DFT (r2SCAN) gives W2TiC3 in I4/mmm a ΔHf of -0.28 eV/atom.

DFT-PBEsol gives the Cu-Co compound Cu7Co in Fm-3m, no. 225 (constrained to the Rh7Co lattice) a net spin moment of 0.16 μB per atom.

DFT-PBEsol predicts that InB3N4 in Cm has an average volume per atom of 8.6 A^3/atom.

MS0 gives Ba2Zn2BiSbF2 in P4mm, no. 99 a ΔHf of -1.82 eV/atom.

PET-OMAD-S (machine-learned potential) predicts that Na8SeO3 in Pm-3m, no. 221 has a bulk elastic modulus of 37 GPa.

hybrid DFT (HSE06) gives ZnGa2SiN4 in I-42m, no. 121 (constrained to the ZnIn2SiN4 lattice) a calculated E_gap of 2.58 eV.

HISS+SOC gives YZr2Rh in P4mm (remark: doubtful: it relaxed to a cell whose proportions differ from the given one's by over 8%) an average volume per atom of 22.8 A^3/atom.

CHGNet 0.3.0+D3(BJ) (machine-learned potential) predicts that Cs2KMoBrF5 in I4mm, no. 107 (+3% (001) biaxial strain) has a lowest ω_opt(Γ) (< 0 if imaginary) of 21.24 1/cm.